Calculated properties

compound	space group	functional	result
CdHgSe2	P-4m2	r²SCAN+rVV10	formation energy -0.47 eV/atom
Al2Au2PdNiTi2	P-4m2	r²SCAN	C_abs/V of a small sphere in water (400–700 nm) 13 μm²/μm³; C_abs/V of a small sphere in water (700–1350 nm) 7.8 μm²/μm³